First-principles data

Sc₂Zn₃Ge (Fmmm, #69)
functional: DFT-r2SCAN
D_calc: 5.81 g cm⁻³

LaAg₆Al₂ (P4/mmm, #123)
functional: DFT-r2SCAN
Drude plasma energy ħΩ_p: 4.79 eV
root-mean-square Fermi velocity: 6.63 ×10⁵ m/s
figure of merit ρ0λ: 15.2 ×10⁻¹⁶ Ω m²
lowest plasma frequency ωp: 4.71 eV
largest intraband plasma frequency: 4.94 eV
best-axis ρλ: 14.2 ×10⁻¹⁶ Ω m²